Simulation summary

monoclinic ZrO2 (P21/c), Ni on Zr's site, charge +1, spin 1/2, about C1 symmetry, nucleus: Zr with 7 O at 2.04 to 2.42 Å, 2.42 Å from the atom with the most spin
functional: PBEsol on HSE06 geometries
remark: hardly checked against measurements for such a metal; a lower, rearranged state exists; the isotropic part lacks core polarization
⁹¹Zr anisotropic hyperfine coupling constant b (A∥ = a + 2b): 0.17 MHz

β-Ga2O3, Mo(Ga), Ga site, CN = 4 (O), d_avg = 1.84 Å, M = 0 μB (q = +3), 1 μB (q = +2), metastable at q = +2
functional: DFT-HSE06
remark: the host also self-traps holes; such energies were too low in their lab check
vertical transition energy for radiative hole capture, initial charge state +2: 0.49 eV
vertical photoionization energy for hole emission from charge state +3: 3.00 eV

reaction Co(Me-amd)2* + H* → Co(Me-amd)* + HMe-amd* on Co/Si-terminated CoSi2(110), HMe-amd: N,N'-dimethylacetamidine, Me-amd: N,N'-dimethylacetamidinate
functional: RPBE//rev-vdW-DF2
remark: this method puts whole depositions too far uphill
reaction energy with each species adsorbed separately: -2.82 eV

single H atom on free-standing 1H-WSe2 (monolayer), two Se vacancies, one per face, at the shortest possible distance, at the transition state for permeation
functional: r²SCAN+rVV10
perpendicular distance to the sheet mid-plane: 0.00 Å
Bader charge on H: -0.68 e
magnetic moment of H inside the projector-augmented-wave sphere: 0.00 μ_B
shortest distance between the guest H and the W atoms of the sheet: 1.79 Å
greatest distance by which a membrane atom is displaced: 0.27 Å
host-sheet strain energy E_strain: 0.72 eV